ordered CsNa0.5Li0.5Te0.5Se0.5 (space group I212121, no. 24) was studied in BEEF-vdW, where its direction-averaged hole mass m_h (harmonic mean) equals 1.021 m0.